Calculated properties

When Cs2AgPbBr3Cl3 (space group Fmm2, orthorhombic) is calculated with rev-vdW-DF2, the density of states within about 0.4 eV of the Fermi energy is 0.168 states/eV per atom.

We ran GGA-PBEsol on the point defect Mn_{V} in cesium potassium vanadium chloride (Cs2KVCl6) (space group Fm-3m, cubic) (1 in 4) (remark: doubtful: the average over energy may be far from the value at the Fermi level itself, and can even change the other way) and found that its density of states within about 0.4 eV of the Fermi energy is 0.380 states/eV per atom.

We ran HSEsol on the (100) surface of Mg2Zn2Al (space group P4/mbm) (9.9 Å film) (remark: doubtful: it includes the strain energy of another functional's geometry) and found that its surface energy γ is 1.06 J/m^2.

When the point defect Au_{Y} in yttrium hexaboride (space group Pm-3m, cubic) (1 in 4) is calculated with SCAN, the density of states within about 0.4 eV of the Fermi energy is 0.123 states/eV per atom.

When FePt3Cu2 (space group Cmmm) is calculated with GGA-PBEsol, the incompressibility is 222 GPa.

When K2PbSeTe (space group P21/m, monoclinic) is calculated with PET-MAD-S 1.6 (machine-learned potential), the formation enthalpy is -1.03 eV per atom.

When the (100) orthorhombic perovskite cadmium metastannate surface (11.2 Å film) is calculated with HSE03, the IP is 7.11 eV.

We ran GGA-PBEsol on the (001) surface of TaV2Ge6 (space group C222) (6.6 Å film) and found that its magnetic moment is 0.30 Bohr magnetons per atom.

We ran PET-MAD-S 1.6 (machine-learned potential) on MgHg4STeSe3 (space group Pm) and found that its incompressibility is 45 GPa.

We ran r2SCAN+D3(BJ)-ATM+SOC on the (100) surface of SnHg3Se4 (space group I-42m) (6.3 Å film) (remark: doubtful: it includes the strain energy of another functional's geometry) and found that its surface energy γ is 0.28 J/m^2.

When SnPtS2Te2 (space group Imm2, orthorhombic) is calculated with HSE (remark: doubtful: the average over energy may be far from the value at the Fermi level itself, and can even change the other way), the density of states within about 0.4 eV of the Fermi energy is 0.059 states/eV per atom.

When CaNiCN (space group P4/nmm, tetragonal) is calculated with GGA-PBEsol, the density of states within about 0.4 eV of the Fermi energy is 0.304 states/eV per atom.

We ran MS-PBEl on CdZn3S3Se (space group Cm, monoclinic) and found that its hole effective mass (harmonic mean over directions) is 0.423 m₀.

When the (110) surface of titanium palladium aluminum antimonide (Ti2Pd2AlSb) (space group I-42d, tetragonal) (4.3 Å film) is calculated with GGA-PBEsol, the work function Φ is 4.20 eV.

We ran GGA-PBEsol on a (101)-oriented slab of intermetallic SrNi2Ga2 (about 12 Å thick (on the ordered crystal's own axes), with Si for the outermost Ga) and found that its work function Φ is 4.26 eV.

We ran HSE on an atomically thin sheet of tungsten molybdenum oxide (WMoO6) (space group Pm, monoclinic) (2 layers) (remark: doubtful) and found that its IP is 8.70 eV.